formula & symmetry & case & method & remark & result \\
\hline
Nb3VRh4In2 & Amm2 & - & HSE06 hybrid DFT & - & volume per atom 16.3 Å³ per atom \\
Ni$_6$In$_2$C & Fm$\bar{3}$m, no. 225 & (111) face, 13.0 Å thick film & r2SCAN+rVV10 & - & electronic density of states near the Fermi level (within about 0.2 eV) 0.566 states/eV per atom \\
MgAg$_2$SiS$_4$ & I$\bar{4}$2m, no. 121 & - & HSE06 hybrid DFT & - & calculated largest eigenvalue gap in the neighborhood of the Fermi level 2.623 eV; calculated energy separation between the highest filled and lowest empty states 2.623 eV \\
Nb$_2$AlC MAX phase & - & Nb-site Ge, sublattice concentration 1/16 & mBEEF & doubtful: it includes the strain energy of another functional's geometry & substitutional energy 4.28 eV \\